Computed values

Task: estimate the r2SCAN+rVV10//rev-vdW-DF2 result for SiI3CH3* → SiI2CH3* + I* on the Si-terminated (10-11) surface of hexagonal MoSi2 (remark: not checked against measurements; the surface itself rearranges).
Answer: reaction energy (each species adsorbed separately) -1.50 eV

Q: What does rev-vdW-DF2 give for the Langmuir–Hinshelwood step cyclo[C(CHCH3)CHCHCHCH](a) + O(a) → cyclo[C(CHCH2)CHCHCHCH](a) + OH(a) over Ni(111) (remark: not checked against measurements)?
A: The reaction energy (each species adsorbed separately) is 0.03 eV.

Task: estimate the RPBE//rev-vdW-DF2 result for *SiHF2 → *SiHF + *F on the Ni/Si-terminated NiSi(111) facet (remark: not checked against measurements).
Answer: reaction energy (each species adsorbed separately) -0.33 eV

Q: What does rev-vdW-DF2 on r2SCAN+rVV10 geometries give for the reaction Ti-O + HF → Ti-F + H-O of one molecule with one Ti-O bond in amorphous-phase TiO2 (mean over 3 typical bonds) (remark: the same calculation in r2SCAN+rVV10 missed its lab check on reaction energies; a learned potential made the glass; the search is unsure in glasses with a metal; many such bonds gave no path; at some sites the attacked bond doesn't fully break)?
A: The reaction energy (from the free gas and the empty glass, negative if favourable) is 0.21 eV.

Q: What does optB88-vdW//r2SCAN+rVV10 give for the reaction aniline → C6H6N* + H* (by C-H scission) on Co(0001) (clean surface) (0.84 nm² cell) (remark: not checked against measurements)?
A: The reaction energy (from the separated reactants to the adsorbed products) is -1.00 eV.

Q: What does r2SCAN+rVV10 give for the reaction MoOCl4 → MoOCl3* + Cl* at a full inhibitor layer of ethanol (bound by EtOH → C2H5O* + ½ H2; 6.7 per nm²) on bare TiN(100) (1.78 nm² cell) (remark: not checked against measurements; a product has no bond to the surface, and might desorb)?
A: The reaction energy (from the separated reactants to the adsorbed products) is -1.70 eV.

Q: What does RPBE//rev-vdW-DF2 give for cleavage of hydrogen from surface-bound CH3CH2CH2CH3, with CH3CH2CH2CH2 and H both staying adsorbed, on Mo3Si(110) terminated by silicon (remark: not checked against measurements)?
A: The reaction energy (each species adsorbed separately) is 0.44 eV.

Q: What does rev-vdW-DF2 on r2SCAN+rVV10 geometries give for the reaction La-O + H2O → La-OH + H-O of one molecule with one La-O bond in amorphous-phase LaAlO3 (at one 2.5 Å bond picked for a low transition state, with the attacked La bonded to 6 O, and the leaving O to 1 Al and 3 La at angles of 91°, 111° and 141° to the bond) (remark: the same calculation in r2SCAN+rVV10 missed its lab check on reaction energies; a learned potential made the glass; other bonds change too; the search is unsure in glasses with a metal; the attacked bond doesn't fully break)?
A: The reaction energy (from the free gas and the empty glass, negative if favourable) is -1.11 eV.

Q: What does optB88-vdW//rev-vdW-DF2 give for CH3OH* → CH3O* + H* on Ir(111) already carrying 13.6 × 10¹⁴ F adatoms/cm² (1.03 nm² cell) (remark: not checked against measurements)?
A: The reaction energy (each species adsorbed separately) is 1.17 eV.

Q: What does PBE0-D3(BJ) on r2SCAN+rVV10 geometries give for the reaction Al-N + H2O → Al-OH + H-N of one molecule with one Al-N bond in amorphous-phase Al3O3N (at one 1.89 Å bond picked as typical, with the attacked Al bonded to 2 O and 2 N, and the leaving N to 4 Al at angles of 95°, 105° and 127° to the bond) (remark: the same calculation in r2SCAN+rVV10 missed its lab check on reaction energies; a learned potential made the glass; other bonds change too; the search is unsure in glasses with a metal; the molecule falls apart with no barrier; the attacked bond doesn't fully break)?
A: The reaction energy (from the free gas and the empty glass, negative if favourable) is 0.48 eV.

Q: What does rev-vdW-DF2 give for the reaction Al(Me-amd)(C2H5)* → Al(Me-amd)* + C2H5* on Al/Ni-terminated NiAl(110) (Me-amd: N,N'-dimethylacetamidinate) (remark: this method puts whole depositions too far uphill)?
A: The reaction energy (each species adsorbed separately) is 0.62 eV.

Task: estimate the r2SCAN+rVV10 result for the reaction [C5H7O2]* + Hf(OtBu)4 → OtBu* + [C5H7O2]Hf(OtBu)3* (Hf(OtBu)4 = tetrakis(tert-butoxo)hafnium) at a full inhibitor layer of acetylacetone (enol) (bound by Hacac + OH* → C5H7O2* + H2O; 3.3 per nm²) on amorphous HfO2 with 6.7 OH per nm² (1.19 nm² cell) (remark: not checked against measurements; a product has no bond to the surface, and might desorb; one patch of a glass that a learned potential made).
Answer: reaction energy (from the separated reactants to the adsorbed products) -0.83 eV

Task: estimate the r2SCAN+rVV10 result for the reaction Si-CH3 + HCl → Si-Cl + CH4 of one molecule with one Si-CH3 bond in organosilicate glass (SiCOH) with one methyl group to three Si (modelled as Si30C10O55H30) (at one 1.84 Å bond picked as typical, with the attacked Si bonded to 3 O and 1 C, and the leaving C to 3 H and 1 Si at angles of 107°, 113° and 114° to the bond) (remark: this method missed its lab check on reaction energies; the glass is a bond-switching model).
Answer: reaction energy (from the free gas and the empty glass, with the by-product removed to the gas, negative if favourable) -1.01 eV

Task: estimate the RPBE//r2SCAN+rVV10 result for the reaction C2H5* + H* → C2H6(g) (recombinative desorption) at two bonded surface atoms (Al-C2H5 and N-H) on otherwise bare AlN(10-10) (1.23 nm² cell) (remark: not checked against measurements).
Answer: reaction energy (to the separated products) 0.84 eV, reaction energy (to the adsorbed products, before desorption) 0.98 eV and desorption energy of the gaseous product -0.14 eV

Q: What does r2SCAN+rVV10//rev-vdW-DF2 give for the reaction Pt(CH3)3* → Pt(CH3)2* + CH3* on Pt(111) (remark: this method puts whole depositions too far uphill)?
A: The reaction energy (each species adsorbed separately) is -0.26 eV.

Task: estimate the optB88-vdW//rev-vdW-DF2 result for the reaction Ru(CH2CHCHCH2)(PhEt)* + O* → Ru(PhEt)* + CH2CHCHCH2O* on Ru(0001) (PhEt: ethylbenzene) (remark: this method puts whole depositions too far uphill).
Answer: reaction energy (each species adsorbed separately) 0.03 eV

Task: estimate the r2SCAN+rVV10//rev-vdW-DF2 result for the reaction cyclo[CCCH(O)CHCHCH]* → cyclo[CCCCH(O)CHCH]* + H* on Mo(321) (remark: not checked against measurements).
Answer: reaction energy (each species adsorbed separately) -0.09 eV

Task: estimate the HSE06-D3(BJ)//r2SCAN+rVV10 result for the reaction O-H* + HfCp(NMe2)3 → O-Hf(C5H5)(NMe2)2* + HNMe2 (HfCp(NMe2)3 = (cyclopentadienyl)tris(dimethylamido)hafnium) at a full inhibitor layer of HCOOH (bound by HCOOH + OH* → CHO2* + H2O; 4.1 per nm²), less one molecule per cell, on amorphous SiO2 surface with an OH density of 4.1 nm⁻² (1.45 nm² cell) (remark: not checked against measurements; one patch of a glass that a learned potential made; other bonds change too; the slab has a lower form).
Answer: reaction energy (from the separated reactants to the adsorbed products) -1.53 eV and reaction energy (from the separated reactants to the separated products) -1.29 eV

Q: What does optB88-vdW//rev-vdW-DF2 give for the reaction Ti(CH3CH(CH3)O)(CH3C(CH3)O)* → Ti(CH3CH(CH3)O)* + CH3C(CH3)O* on Al-terminated γ-TiAl(110) (remark: this method puts whole depositions too far uphill)?
A: The reaction energy (each species adsorbed separately) is 0.59 eV.

Task: estimate the ωB97M-V//r2SCAN+rVV10 result for the reaction Ge-H* + AsH3 → Ge-AsH2* + H2 on Si0.5Ge0.5(100)-(2×1), with one H on each dimer atom (1.22 nm² cell) (remark: not checked against measurements; one random arrangement of the alloy).
Answer: reaction energy (from the separated reactants to the adsorbed products) -0.49 eV, reaction energy (from the separated reactants to the separated products) -0.44 eV and desorption energy of the gaseous product 0.05 eV

Task: estimate the ωB97M-V//r2SCAN+rVV10 result for the ligand transfer O* + Hhfac → O-H* + hfac*, which hands hfac to a top Ga atom (originally bonded to 3 O) on bare β-Ga2O3(010) (1.37 nm² cell) (remark: not checked against measurements; the surface is metastable, as it has a lower form).
Answer: reaction energy (from the separated reactants to the product) -3.08 eV and reaction energy (from the separated reactants to the product, in the surface's lowest form found) -3.26 eV

Task: estimate the RPBE//rev-vdW-DF2 result for the reaction SiI2CH3* → SiICH3* + I* on Si-terminated TiSi(210) (axes b < c < a) (remark: not checked against measurements).
Answer: reaction energy (each species adsorbed separately) 0.01 eV

Q: What does HSE06-D3(BJ)//r2SCAN+rVV10 with a ωB97M-V cluster correction give for the reaction SnCl2(g) → SnCl2* (addition to dangling bonds; the Sn atom bridges the two sites) at the two atoms of one dimer (bare Si and bare Si) on otherwise passivated Si(001)-(2×1):H surface (2.36 nm² cell) (remark: not checked against measurements)?
A: The reaction energy (from the separated reactants to the product) is -1.40 eV.

Q: What does optB88-vdW//r2SCAN+rVV10 give for the reaction WOCl4 → WOCl* + Cl* + Cl* + Cl* (in which further bonds part too) on W(110) (clean surface) (1.13 nm² cell) (remark: not checked against measurements; other bonds change too)?
A: The reaction energy (from the separated reactants to the adsorbed products, with the surface annealed) is -6.51 eV.

Task: estimate the RPBE//rev-vdW-DF2 result for the step CpTiCl3 + AlCl3 → CpTiCl2 + AlCl4 with all species adsorbed on the Al-terminated Al3Ti(110) facet (remark: this method puts whole depositions too far uphill).
Answer: reaction energy (each species adsorbed separately) 0.05 eV

Task: estimate the r2SCAN+rVV10 result for the reaction N-H* + BCl3 → N-BCl2* + HCl on a-Si2N2O (NH2: 1.7 nm⁻², OH: 3.4 nm⁻², NH: 3.4 nm⁻²) (1.18 nm² cell) (remark: not checked against measurements; its edge-sharing tetrahedra may be unusually reactive; one patch of a glass that a learned potential made; the slab has a lower form).
Answer: reaction energy (from the separated reactants to the separated products) -0.43 eV

Task: estimate the r2SCAN+rVV10 result for the reaction H* + H* → H2(g) (recombinative desorption) at the two atoms of one dimer (Si-H and Si-H) on H-covered Si(001)-2×1, with one Sn atom just under the site (2.36 nm² cell) (remark: not checked against measurements).
Answer: reaction energy (to the separated products) 2.15 eV, reaction energy (to the adsorbed products, before desorption) 2.10 eV and desorption energy of the gaseous product 0.05 eV

Q: What does RPBE//rev-vdW-DF2 give for *CH3CH2CH2 → *CH3CH2CH + *H on the Co/Si-terminated CoSi(100) facet (remark: not checked against measurements)?
A: The reaction energy (each species adsorbed separately) is 0.40 eV.

Task: estimate the rev-vdW-DF2 result for the reaction Ta(CH2)(CH3)2Cl2* → Ta(CH3)2Cl2* + CH2* on Si-terminated TaSi2(10-12) (remark: this method puts whole depositions too far uphill; the surface itself rearranges).
Answer: reaction energy (each species adsorbed separately) -0.14 eV

Task: estimate the optB88-vdW//rev-vdW-DF2 result for CH3CH(CH3)NCHCHNC(CH2)CH3(ads) → CH3CH(CH3)NCHCNC(CH2)CH3(ads) + H(ads) on Ni-terminated δ-Ni2Si(100) (axes b < a < c) (remark: not checked against measurements).
Answer: reaction energy (each species adsorbed separately) 0.20 eV

Task: estimate the optB88-vdW//rev-vdW-DF2 result for the surface reaction CH2CCH* → CHCCH* + H* on the Si-terminated PtSi(011) surface (axes b < a < c) (remark: not checked against measurements).
Answer: reaction energy (each species adsorbed separately) -0.44 eV

Task: estimate the rev-vdW-DF2 result for the reaction CH3OH* → CH3* + OH* on Rh(111) precovered with 6.0 CO per nm² (1.01 nm² cell) (remark: not checked against measurements).
Answer: reaction energy (each species adsorbed separately) 0.21 eV